First-principles data

Q: What does HSE06 on r2SCAN geometries give for an H atom (of a hydroxyl; nearest O at 0.974 and 2.76 Å; its O has Ga at 1.94 Å (which has 4 O), Zn at 2.25 Å (4 O), In at 2.27 Å (5 O)) at interstitial H (charge -1; as a hydroxyl; nearest metals Ga at 2.5 Å, In at 2.8 Å, Zn at 2.8 Å, Zn at 3.2 Å and Ga at 3.3 Å) in amorphous In-Ga-Zn oxide (In:Ga:Zn = 3:1:2) (remark: such values missed their lab check, which had only other elements; a learned potential made the glass; it may ionize in a larger cell; metals trap two of the electrons, and in HSE06 such forms are almost never as stable as charge +1)?
A: The ²H C_Q is 0.280 MHz and the electric-field-gradient (EFG) asymmetry η is 0.03.

Q: What does r2SCAN with HSE06 band edges give for interstitial W in tetragonal PbTiO3 in P4mm (in the growth that favours it most, with chemical potentials relative to the elements of -1.73 eV for W) (remark: a lower state may be missing; not checked against measurements)?
A: The ΔE$_{f}$(q = +1) with the Fermi energy at the VBM is 4.00 eV.

Q: What does r2SCAN on HSE06 geometries give for the Ge$_{Si}$-Zn$_{Si}$ associate in elemental silicon (charge -1, spin 1/2, about Cs symmetry, nucleus: Si with 4 Si at 2.36 Å, 5.91 Å from the atom with the most spin, mean of 2 alike) (remark: sensitive to the k-mesh)?
A: The integrated spin magnetization in the atom's Voronoi volume is 0.014 electrons.

Task: estimate the HSE06 (relaxed in HSE06) result for N on O's site in amorphous Ga2O3 (at an O site originally bonded to Ga at 1.82 Å, Ga at 1.91 Å, Ga at 1.95 Å) (remark: a learned potential made the glass; not checked against measurements, and a related check on crystals missed; the RPA puts such levels lower in energy; one site in one model).
Answer: (+/−) defect level below the bottom of the conduction band 1.42 eV

Task: estimate the HSE06 result for Ag$_{Y}$ in cubic yttrium sesquioxide in Ia-3 (Wyckoff site 8a, coordination number 6 with O ligands, mean distance 2.28 Å, each chemical potential equal to the energy per atom of the pure element) (remark: a hybrid suits this metal reservoir poorly; not checked against measurements).
Answer: midgap formation energy 9.45 eV, q minimizing the formation energy E$_{f}$(q) at E$_{F}$ = E$_{g}$/2 above the VBM -2 e, ΔE$_{f}$(q = +2) with the Fermi energy at the VBM 9.40 eV, ΔE$_{f}$(q = +1) with the Fermi energy at the VBM 9.99 eV, ΔE$_{f}$(q = 0) with the Fermi energy at the VBM 11.00 eV and ΔE$_{f}$(q = -1) with the Fermi energy at the VBM 12.72 eV

Q: What does binary-encounter-Bethe (BEB) theory on Hartree-Fock orbitals with an ωB97M-V threshold give for gaseous BH2(NEtMe) (name: (ethylmethylamino)borane) (remark: not checked against measurements)?
A: The total electron ionization cross section at 10 eV is 0.0666 Å², the total electron ionization cross section at 12 eV is 0.339 Å², the total electron ionization cross section at 15 eV is 1.21 Å², the total electron ionization cross section at 20 eV is 3.88 Å², the total electron ionization cross section at 30 eV is 8.10 Å² and the total electron ionization cross section at 50 eV is 11.7 Å².

Q: What does scalar-relativistic r2SCAN give for an isolated neutral W–Au atom pair (lowest potential curve found, separated-atom asymptote set to zero) (remark: not checked against measurements)?
A: The E$_{int}$ at R = 0.45 Å is 7694.6 eV, the E$_{int}$ at R = 0.5 Å is 5391.7 eV, the E$_{int}$ at R = 0.6 Å is 2741.6 eV, the E$_{int}$ at R = 0.7 Å is 1508.8 eV, the E$_{int}$ at R = 0.8 Å is 866.6 eV and the E$_{int}$ at R = 0.9 Å is 513.0 eV.

Task: estimate the rev-vdW-DF2 result for Ga(NMe2)3 adsorbed on bare Cu(111) (molecular adsorbate, areal density 0.67 nm⁻²) (remark: the same calculation in r2SCAN+rVV10 missed its lab check; counts from the monomer, though the vapour can be largely dimers).
Answer: adsorption energy E$_{ads}$ (negative = exothermic) -1.79 eV

Q: What does B3LYP-D4/C-PCM give for the first intermediate in the aqueous cleavage of the Si-N bond of Si(NHSiH3)2F-NHSiH3 (a cluster model of silicon nitride) by HF with H3PO4 (3 further explicit waters, etchant at 1 mol/L, its parts already together, associative path; at this point: adduct)?
A: The Si–N distance to the leaving group is 1.869 angstrom.

Task: estimate the r2SCAN+rVV10 result for the reaction [C2H3O2]* + Mo(PhEt)2 → [C2H3O2]Mo(PhEt)* + PhEt (Mo(PhEt)2 = bis(ethylbenzene)molybdenum) at a full inhibitor layer of acetic acid (bound by AcOH → C2H3O2* + ½ H2; 7.4 per nm²) on W(110) (clean surface) (1.48 nm² periodic slab model) (remark: not checked against measurements).
Answer: ΔE$_{r}$ for forming the adsorbed products from the non-interacting reactants 1.26 eV and reaction energy to the fully separated products, referenced to the separated reactants 1.32 eV

Q: What does RPBE on rescaled r2SCAN geometries give for the V_Al–O complex in tetragonal Ru$_{2}$Al$_{3}$ in I4/mmm (the lowest of the inequivalent Al sites, O next to 4 Al and 1 Ru, one Ru atom moved from its own site to a site of Al, including the vacancy's formation, O taken from H2O with release of H2, removed Al referred to the pure element) (remark: not checked against measurements)?
A: The heat of solution without zero-point correction is 3.42 eV and the ΔE$_{sol}$ (with r2SCAN ZPE correction) is 3.20 eV.

Q: What does r2SCAN give for an O atom (bonded to 3 In and 1 Zn; 3.64 Å from the defect) at an O vacancy holding one H (charge -1; as H on metal; the missing O was bonded to 2 Ga and 1 Zn; nearest metals Zn at 1.5 Å, Ga at 1.7 Å, Ga at 2.1 Å, In at 3.3 Å and In at 3.8 Å) in low-density a-InGaZnO$_{4}$ model with ρ = 5.24 g·cm⁻³ (remark: such values missed their lab check; a learned potential made the glass; metals trap two of the electrons, and in HSE06 such forms are almost never as stable as charge +1)?
A: The ¹⁷O C_Q is 3.57 MHz and the electric-field-gradient (EFG) asymmetry η is 0.73.

Task: estimate the HSE06 ΔSCF on r2SCAN geometries result for Pb on Al's site in α-Al2O3 in R-3c (charge -1, atom: Al with 6 O at 1.90 to 1.92 Å, 3.0 Å from the defect) (remark: such values missed their lab check, which had only other elements).
Answer: Al 2p binding energy shift with respect to the pristine bulk -0.63 eV

Task: estimate the B2GP-PLYP-D3(BJ)//ωB97X-D3(BJ) result for the gas-phase dissociative ionization e⁻ + OsCl4 → OsCl3 + Cl⁺ + 2 e⁻ (remark: not checked against measurements; a ground state's spin is unsure).
Answer: thermochemical onset at 0 K 15.68 eV

Task: estimate the r2SCAN+rVV10 result for anatase TiO2 with 1 Zn for Ti and 1 O vacancy in 16 formula units (lowest arrangement found, stress-free) (remark: this method missed its lab check; these methods wrongly put other TiO2 phases below rutile).
Answer: energy difference ΔE relative to the rutile structure 28.0 meV per formula unit

Q: What does LDA give for SrHfO$_{3}$ (perovskite, 8 f.u.) with Nb-for-Hf substitution (×2) and Sr vacancy (×1) (minimum-energy configuration among those sampled, fully optimized, P1 symmetry, a ≤ b ≤ c in pseudocubic notation, monodomain, clamped-cell response at 0 K) (remark: not checked against measurements; the cell is polar, so this may be a frozen ferroelectric's response)?
A: The large-signal permittivity along b over ±1 MV/cm is 40.4, the field-induced polarization at 1 MV/cm along the b axis, for the stiffer field polarity is 3.47 μC/cm2, the energy storage density at 1 MV/cm along b, in the stiffer direction is 1.73 J/cm³, the induced polarisation along the b axis at 1 MV/cm (softer polarity) is 3.51 μC/cm2 and the energy storage density at 1 MV/cm along b, in the softer direction is 1.76 J/cm³.

Q: What does ωB97M-V/C-PCM//B3LYP-D4 give for the aqueous cleavage of the Si-O bond of Si(C3H7)(OH)2-OSiH3 (a cluster model of a low-k film or a silane's monolayer) by OH⁻ (3 extra explicit H2O, [etchant] = 1 M, associative pathway) (remark: this method missed its lab check)?
A: The ΔG‡(25 °C, largest rise from reactants or any earlier minimum) is 53.1 kJ mol⁻¹ and the log10(k$_{Eyring}$/s⁻¹) per bond at 25 °C with 1 mol/L etchant is 3.5.

Q: What does DD-r2SCAN give for Sb on C's site in C in Fd-3m (in its lowest form at each charge)?
A: The diagonal component of the isotropic elastic dipole tensor, P$_{11}$ = P$_{22}$ = P$_{33}$ (charge state +1, E$_{F}$ at VBM, positive for lattice expansion) is 49.6 eV.

Q: What does HSE06 ΔSCF on r2SCAN+rVV10 geometries give for a C atom (in C7H6O; bonded to H and 2 C; one of 5 alike) of reacted benzaldehyde (inserted into a surface Si-O bond) on SiO$_{2}$ (amorphous, 4.1 surface OH per nm²) (adsorbed at an areal density of 0.69/nm²) (remark: not checked against measurements; one small patch, and a learned potential made the glass; the surface is metastable, as it has a lower form; other products may be lower)?
A: The core-level C 1s binding-energy shift (relative to C bonded to H and 2 C in gaseous benzaldehyde, 1.39 and 1.39 Å from its heavy neighbours) is -0.57 eV.

Q: What does r2SCAN-D4//ωB97X-D3(BJ) give for the gas-phase DEA channel IrH(PF$_{3}$)$_{3}$ + e⁻ → IrH(PF$_{3}$)$_{2}$ + PF$_{3}$⁻ (remark: not checked against measurements)?
A: The thermochemical onset at 0 K is 2.46 eV.

Q: What does r2SCAN+rVV10 give for Cl on an outer site of N in free-standing monolayer MoSi2N4 (remark: not checked against measurements)?
A: The formation energy when neutral (from Cl2 gas and N2 gas) is 3.69 eV.

Q: What does PBEsol give for Hf$_{0.5}$Zr$_{0.5}$O$_{2}$ (polar orthorhombic, Pca2_1) co-doped with Al on 3.12% and Ga on 3.12% of cation sites, with charge-compensating vacancies on 1.56% of the O sublattice (fully relaxed, one Hf$_{15}$Zr$_{15}$AlGaO$_{63}$ special quasirandom structure (SQS), single-domain, x_1 along the long axis and x_3 along P, with P referenced to fluorite) (remark: not checked against measurements)?
A: The second-order elastic constant C44 is 62 GPa, the second-order elastic constant C55 is 58 GPa and the second-order elastic constant C66 is 96 GPa.

Q: What does r2SCAN give for an In atom (with a share of the trapped electrons; neighbours O at 2.15, 2.19, 2.19 and 2.19 Å; nearest metal Zn at 2.76 Å; 1.76 Å from the defect) at an O vacancy (charge 0; the missing O was bonded to 1 In, 1 Ga and 1 Zn; nearest metals Zn at 1.7 Å, In at 1.8 Å, Ga at 2.4 Å, Zn at 2.9 Å and In at 3.2 Å) in amorphous indium gallium zinc oxide with an atomic ratio of In:Ga:Zn = 2:1:2 (remark: such values missed their lab check, which had only other elements; a learned potential made the glass)?
A: The C_Q(¹¹⁵In) is 336 MHz and the electric-field-gradient (EFG) asymmetry η is 0.14.

Task: estimate the optB88-vdW//rev-vdW-DF2 result for CH$_{2}$CHCCH on Mo/N-terminated β-Mo$_{2}$N(001) (remark: the same calculation in rev-vdW-DF2 missed its lab check; the program warned about an electronic state).
Answer: E$_{ads}$ (negative if bound) -3.50 eV and ΔE$_{form}$ (ref. CH$_{4}$(g) and H$_{2}$(g)) 3.30 eV

Q: What does r2SCAN give for L12 Al$_{3}$Lu (geometry optimized at the r²SCAN level)?
A: The average Fermi velocity is 10.4 ×10⁵ m/s.

Task: estimate the transition-state theory on r2SCAN+rVV10 result for the reaction MoCl5 → MoCl4* + Cl* at a full inhibitor layer of butanethiol (bound by BuSH → C4H9S* + ½ H2; 5.6 per nm²) on clean (100)-oriented TiN surface (lateral cell area 1.78 nm², under 10 Pa of gas) (remark: not checked against measurements; from a constrained structure, not a true saddle; other bonds change too; the inhibitors move aside, over an unknown barrier; the reference layer relaxed to a lower form; the top may be a constrained point on the way into the layer; with estimated vibrations).
Answer: log10 of the reverse rate constant in s⁻¹ at 400 °C -0.4

Task: estimate the scalar-relativistic LDA result for an isolated neutral Ne–Zn atom pair (lowest potential curve found, separated-atom asymptote set to zero) (remark: not checked against measurements).
Answer: E$_{int}$ at R = 1.6 Å 3.008 eV, E$_{int}$ at R = 1.8 Å 1.408 eV, E$_{int}$ at R = 2 Å 0.673 eV, E$_{int}$ at R = 2.2 Å 0.310 eV, E$_{int}$ at R = 2.4 Å 0.126 eV and E$_{int}$ at R = 2.6 Å 0.035 eV

Q: What does r2SCAN with half a core hole give for an O atom (neighbours In at 2.08 Å (which has 5 O), In at 2.28 Å (6 O), In at 2.32 Å (6 O), In at 2.52 Å (6 O)) in In$_{2}$O$_{3}$ in the amorphous phase (melt-quench model no. 2, without defects, 1 eV smearing, energy calibration from the experimental ZnO peak position) (remark: not checked against measurements; a learned potential made the glass)?
A: The X-ray absorption cross-section σ at O K-edge peak 1 of 4 is 0.79 Mb, the absolute height of the 2nd of 4 peaks in the oxygen K-edge absorption spectrum is 1.07 Mb, the O K-edge XANES intensity at the top of peak 3 of 4 (as a cross section) is 1.02 Mb and the σ$_{peak}$ (O K-edge, peak 4 of 4) is 0.37 Mb.

Task: estimate the non-spin-polarized r2SCAN+rVV10//rev-vdW-DF2 result for the reaction SiH2OH* → SiHOH* + H* on Mo(110) (remark: the same calculation in rev-vdW-DF2 missed its lab check; these minima needn't be the lowest).
Answer: forward energy barrier measured from the nearest reactant-side minimum along the reaction path 0.087 eV and E$_{a}$,rev from the local minimum directly following the TS 0.371 eV

Q: What does BEEF-vdW + harmonic transition-state theory on rescaled rev-vdW-DF2 geometries and vibrations give for H diffusion toward the bulk at the Ru(0001) surface (1.7 H/nm², most stable surface site → most stable subsurface site within the top 2.15 Å, no tunneling correction)?
A: The log10 k (k in s⁻¹) at 200 °C is 1.8, the log10 k (k in s⁻¹) at 300 °C is 3.8 and the log10 k (k in s⁻¹) at 400 °C is 5.2.

Q: What does HSE06-D3(BJ)//r2SCAN+rVV10 give for the reaction [C2H3O2]* + MoO2Cl2 → Cl* + [C2H3O2]MoO2Cl* at a full inhibitor layer of acetic acid (bound by AcOH + OH* → C2H3O2* + H2O; 4.1 per nm²), less one molecule per cell, on a-TiO$_{2}$ with an OH site density of 4.1 sites/nm² (1.46 nm² periodic slab model) (remark: not checked against measurements; one patch of a glass that a learned potential made)?
A: The ΔE$_{r}$ for forming the adsorbed products from the non-interacting reactants is -0.58 eV.

Task: estimate the B3LYP-D4/C-PCM result for the intermediate in the aqueous oxidation of the Si-Si bond of Si(OSiH3)(SiH3)2-SiH3 (a cluster model of silicon under its native oxide) by H2O2 (3 further explicit waters, etchant at 1 mol/L, multistep oxidation; at this point: adduct).
Answer: interatomic distance r(Si-Si) for the bond to the departing group 2.359 angstrom